{"formula": "amorphous HfO2 with 6.7 F per nm²", "case": "etch step *HfF4 + *O + HF(g) + H2O(g) → *HfF4-F + *O-H + H2O(g) (HF splitting its H-F bond over HfF4 and O, with H2O as the proton's relay), at a site where one Hf atom starts bonded to O at 1.96, O at 2.03, O at 2.03, F at 2.16, F at 2.18, F at 2.25, F at 2.43 Å, 1.19 nm² cell", "xc": "ωB97M-V//r2SCAN+rVV10", "remark": "not checked against measurements; a barrierless path may exist; a higher saddle may lie on the way; one patch of a glass that a learned potential made; one site of one small amorphous model; other bonds change too; the product isn't quite the equation's; the saddle covers only a later part of the step; the saddle covers only part of the step; the surface is metastable, as it has a lower form", "ETS − E_products(ads) [eV]": 0.33}
{"formula": "bare rutile GeO2(110)", "case": "etch step *Ge + *OH + HF(g) → *Ge-F + H2O(g) (HF turning OH into H2O; once the site has reacted with 1 HF), 1.07 nm² cell", "xc": "RPBE//r2SCAN+rVV10", "remark": "not checked against measurements; a better way to the gas may need less; sensitive to the slab's thickness", "overall barrier including desorption (largest rise from any state to a later one) [eV]": 1.23}
{"formula": "a-Al₂O₃ (7.2 OH/nm²)", "case": "reaction Hhfac → hfac* + H* (by O-H scission; Hhfac = hexafluoroacetylacetone (enol)), 1.11 nm² cell", "xc": "rev-vdW-DF2//r2SCAN+rVV10", "remark": "not checked against measurements; one patch of a glass that a learned potential made; the path is probably at a poor site; the slab has a lower form", "E(adsorbed products) − E(separated reactants) [eV]": -0.71}
{"formula": "gas-phase dipolar dissociation e⁻ + As(SiH₃)₃ → As(SiH₃)₂⁻ + SiH₃⁺ + e⁻", "xc": "CCSD(T)//ωB97X-D3(BJ)", "remark": "not checked against measurements", "thermodynamic threshold (T = 0 K) [eV]": 8.73}
{"formula": "V_O in amorphous In-Ga-O (In:Ga = 1:1 at. ratio)", "case": "180-atom sample no. 2", "xc": "HISS", "remark": "a learned potential made the glass; not checked against measurements; corrected for the glass's own relaxation", "thermodynamic (+2/0) level measured downwards from the conduction band minimum, with the site optimized separately for each charge state [eV]": 0.19}
{"formula": "H interstitial near the amorphous HfO₂/monolayer WSe₂ interface", "case": "6.7 Å into the amorphous HfO2 from interface 2, bonded to 1 O at charge +1, bonded to 2 Hf at charge -1", "xc": "HSE06+D3(BJ)", "remark": "one site in one model", "net spin magnetic moment in charge state -1 [Bohr magnetons]": 0.00, "nearest-neighbor distance of the H atom, to Hf, charge state -1 [Å]": 1.894, "IAO charge of the H atom, charge state -1 [e]": -0.24}
{"formula": "reaction of H₃O⁺(aq) with the Nb₂O₅ model cluster NbO(OH)₂-ONbO(OH)₂ that hydrolyzes the Nb–O bond", "case": "3 further explicit waters, etchant at 1 mol/L, hydrolysis", "xc": "B3LYP-D4/C-PCM", "remark": "this method missed its lab check; rough, as its top isn't a saddle; the metal has fewer neighbors than in many solids, so may react far more easily than its film; the metal may hold too few waters; ωB97M-V's barriers on metals are below measured ones; forms with a further bridge, which can be much lower, were left out", "ΔG at 25 °C from the lower to the upper of the two points defining the ωB97M-V barrier [kJ mol⁻¹]": 46.5}
{"formula": "first transition state in the aqueous oxidation of the Si-Si bond of Si(SiH3)(OH)2-SiH3 (a cluster model of silicon) by peracetic acid", "case": "3 further explicit waters, etchant at 1 mol/L, multistep oxidation; at this point: Si-O forms and 3 H transfers", "xc": "ωB97M-V/SMD//B3LYP-D4", "Si(central)–Si(leaving) Wiberg index": 0.87, "partial charge on the central Si from IAO population analysis [e]": 1.10, "IAO charge on the leaving Si [e]": 0.29, "Wiberg index for the partially formed Si-O bond": 0.39}
{"formula": "gaseous CuI2⁺", "case": "triplet, cation of: copper diiodide", "xc": "B2GP-PLYP-D3(BJ)//ωB97X-D3(BJ)", "remark": "the singlet is spin-contaminated, so the true gap is probably about twice this; a ground state's spin is unsure", "ΔE(triplet → singlet) excluding zero-point energy [eV]": 0.01}
{"formula": "wz-GaN with Si and compensating vacancies on 6.25% and 2.08% of the cation lattice sites, respectively", "case": "stress-free, one quasi-random Ga44Si3N48 cell", "xc": "HSE06", "remark": "not checked against measurements", "static dielectric constant perpendicular to c at fixed strain": 9.39, "low-frequency dielectric constant for E ∥ c, clamped cell": 10.31}
{"formula": "α-AlF₃(01-12) with one extra AlF₃ formula unit", "case": "reaction AlI3* → AlI3(g) at the added Al atom (originally bonded to 5 F), 1.92 nm² cell", "xc": "HSE06-D3(BJ)//r2SCAN+rVV10", "remark": "not checked against measurements; a state may be metastable", "desorption energy of the etching product [eV]": 2.71}
{"formula": "gaseous AlMe2I", "case": "name: iododimethylaluminium", "xc": "PBE0-D3(BJ)//ωB97X-D3(BJ)", "remark": "not checked against measurements", "adiabatic electron affinity [eV]": 0.66, "vertical electron detachment energy of the anion [eV]": 1.56}